First-principles data

With r2SCAN+D3(BJ), we obtain for C4H9Cl2F3O3PSeSb (P21/c) an energy of formation of -0.66 eV/atom.